compound, space group, system, theory, remark, result
unsupported (101) nanosheet comprising 5 cationic layers of t-HfO2 (P42/nmc), -, "orientation given for a 3.6 × 3.6 × 5.2 Å bulk cell, each surface carrying 1 adsorbed HF per 45 Å²", r²SCAN+rVV10, not checked against measurements, "interlayer relaxation between cation layers 1 and 2 relative to the bulk (numbered from the surface, averaged over both faces) -0.9 %; interlayer relaxation between cation layers 2 and 3 relative to the bulk (numbered from the surface, averaged over both faces) -0.2 %"
gaseous BeBr2⁻, -, "doublet, anion of: beryllium dibromide", ωB97X-D3(BJ), -, Be(center)–Br(ligand) distance 2.108 Å; angle Br-Be-Br 119 °
amorphous InGaZnO4 surface bearing 6.9 OH groups per nm², -, "reaction O-[C3H9Si]* + Ru(EtCp)2 → O-Ru(EtCp)* + [C3H9Si]EtCp (Ru(EtCp)2 = bis(ethylcyclopentadienyl)ruthenium) at a full inhibitor layer of (dimethylamino)trimethylsilane (bound by SiMe3(NMe2) + H* → SiC3H9* + C2H7N; 3.4 per nm²), cell footprint 1.16 nm², gas pressure set to 10 Pa", transition-state theory on optB88-vdW//r²SCAN+rVV10, "not checked against measurements; crowded by its periodic images; from a constrained structure, not a true saddle; one patch of a glass that a learned potential made; the final products' energy is unknown; the slab has a lower form; with estimated vibrations", "log10 of the net rate per site in s⁻¹ at 150 °C, for this reaction in the absence of competing ones -63.8; log10 of the net rate per site in s⁻¹ at 250 °C, for this reaction in the absence of competing ones -51.9; log10 of the net rate per site in s⁻¹ at 350 °C, for this reaction in the absence of competing ones -43.8"
amorphous oxide with a metal composition of In:Ga:Zn = 3:1:2, -, "Zn atom (bonded to 4 O at 1.94 to 2.00 Å), pristine, quenched model 4", r²SCAN with semicore states, such values missed their lab check; a learned potential made the glass, ⁶⁷Zn quadrupolar coupling constant C_Q 22.1 MHz
gas-phase dissociation SnCl2(NCMe) → SnCl(NCMe) + Cl, -, NCMe: acetonitrile, CCSD(T)//ωB97X-D3(BJ), not checked against measurements, bond cleavage energy at 0 K 4.05 eV
hexagonal In6Au4Rb, P-6m2, r2SCAN-relaxed structure, r²SCAN with spin–orbit coupling, -, Sharvin conductance per unit area through the (0001) plane 0.497 ×10¹⁵ S/m²; Sharvin conductance per unit area through the (10-10) plane 0.338 ×10¹⁵ S/m²; Sharvin conductance per unit area through the (11-20) plane 0.342 ×10¹⁵ S/m²; Sharvin conductance per unit area through the (10-11) plane 0.463 ×10¹⁵ S/m²
gas-phase dissociative electron attachment e⁻ + Se(SiMe3)Cl → Se(SiMe3) + Cl⁻, -, -, ωB97M-V//ωB97X-D3(BJ), not checked against measurements, thermodynamic threshold (T = 0 K) -0.96 eV
180° wall between polar domains on the (10-10) plane of wurtzite CuI, -, IDB* in the zigzag configuration, r²SCAN+rVV10, not checked against measurements; small changes of the gap are unreliable, "computed VBM–CBM gap (of a single domain, on the supercell's k-mesh) 1.73 eV; computed VBM–CBM gap (with the walls, on the supercell's k-mesh) 1.71 eV; ΔE_VBM relative to a single domain -0.06 eV; change in conduction band minimum from the single-domain value -0.08 eV"
elementary step CHNH* + * → HCN* + H* on Al3Ta(110) with Al termination, -, -, rev-vdW-DF2, this method missed its lab check, forward activation barrier from the adsorbed reactant 1.47 eV
Rh2P, Fm-3m, -, RPBE//rev-vdW-DF2, not checked against measurements, ΔHf (from solid Rh and black phosphorus) -0.76 eV atom⁻¹
"Cd-doped, O-deficient tetragonal HfO2 (P42/nmc) with Cd on 3.12% of cation sites and compensating vacancies on 1.56% of O sites", -, "stress-free, Hf31CdO63 SQS supercell, one configuration", r²SCAN+rVV10, not checked against measurements, shortest lattice parameter of the pseudocubic cell 5.060 Å; median of the three pseudocubic lattice parameters 5.060 Å; pseudocubic long-axis length 5.172 Å
V_O defect in the interface region of Al2O3 on Ge(001), -, "interface 2 (bottom Ge(001) face against a-Al2O3), d = 3.4 Å into the Al2O3, site bonded to 3 Al atoms", HSE, one site in one model; one charge is only metastable; a nearby site is lower; a lower state of another sort isn't counted; includes a wider rearrangement of the stack; not converged with the cell's size; a lower structure may be missing; this method missed its lab check, thermodynamic transition level ε(+2/0) relative to the valence band maximum of amorphous Al2O3 3.22 eV; E_CBM(a-Al2O3) − ε(+2/0) 2.22 eV
alpha-quartz SiO2, P3221, Cd_Si, r²SCAN, this charge state isn't settled, "net atomic charge of Cd from Bader analysis, defect charge state +3 1.40 e; net atomic charge of Cd from Bader analysis, defect charge state +2 1.35 e; net atomic charge of Cd from Bader analysis, defect charge state 0 1.45 e"
clean Cu(111) surface, -, "reaction Si2Cl6 → Si2Cl5* + Cl* at a full inhibitor layer of butanethiol (bound by BuSH → C4H9S* + ½ H2; 6.1 per nm²), less one molecule per cell,, simulation cell cross-section 1.48 nm²", rev-vdW-DF2//r²SCAN+rVV10, "not checked against measurements; the inhibitors move aside, over an unknown barrier", "energy of the transition state with respect to the separated reactants 1.45 eV; Ea from the adsorbed state 1.99 eV; ΔETS = ETS(with inhibitor) − ETS(without inhibitor), best site on each surface 1.19 eV; E(adsorbed products) − E(separated reactants) 1.33 eV"
TiN(111)/o-Hf0.5Zr0.5O2/TiN(111) capacitor with 5.6 excess O atoms/nm², -, O atom (bonded to 3 Ti at 2.17 to 2.27 Å and 2 Zr at 2.18 to 2.43 Å; 3.3 Å from the defect's centre; 1.4 Å outside the electrode's outer plane that the polarization points away from) at Cl on O's site (1.6 Å into the orthorhombic Hf0.5Zr0.5O2 from the electrode's outer plane that the polarization points away from) in a stack, PBEsol ΔSCF on r²SCAN geometries, atoms' shifts narrowly missed their lab check; one small model of the interface; the oxide has a head-to-head domain wall; the shift's zero is unsure by a few tenths of an eV, core-level O 1s binding-energy shift (relative to the mean line 3 to 5.5 Å from the metal in the orthorhombic Hf0.5Zr0.5O2 without the defect) -0.13 eV; initial-state part of the O 1s shift (relative to the mean line 3 to 5.5 Å from the metal in the orthorhombic Hf0.5Zr0.5O2 without the defect) 0.42 eV; final-state (screening) part of the O 1s shift (relative to the mean line 3 to 5.5 Å from the metal in the orthorhombic Hf0.5Zr0.5O2 without the defect) -0.55 eV
sapphire (Al2O3), -, "Cr_Al, charge 0, spin 3/2, about C3 symmetry, nucleus: Cr with 6 O at 1.94 to 1.99 Å, part of the defect and with the most spin", r²SCAN on HSE06 geometries, not checked against measurements, nuclear quadrupole coupling e²qQ/h of ⁵³Cr -1.17 MHz